DFT results

## a parallel bilayer of WS2 in AbA BcB stacking, at +2% biaxial strain, sites lettered from the bottom, anions in capitals
r²SCAN+rVV10 results
remark: not checked against measurements
Δn_e transferred from the lower to the upper layer: 1.88 ×10¹² cm⁻²

## a parallel bilayer of WSe2 in AbA BcB stacking, at +1% biaxial strain, sites lettered from the bottom, anions in capitals
r²SCAN+rVV10 results
remark: not checked against measurements
Δn_e transferred from the lower to the upper layer: 1.52 ×10¹² cm⁻²

## a parallel bilayer of MoSe2 in AbA BcB stacking, under a vertical pressure of 2 GPa, sites lettered from the bottom, anions in capitals
r²SCAN+rVV10 results
remark: not checked against measurements
Δn_e transferred from the lower to the upper layer: 2.46 ×10¹² cm⁻²

## two-layer H-MoTe2 slab with parallel orientation and AbA-BcB stacking order, layers pressed together at 4 GPa, registry given from bottom to top, anions as capital letters
r²SCAN+rVV10 results
remark: not checked against measurements
Δn_e transferred from the lower to the upper layer: 3.58 ×10¹² cm⁻²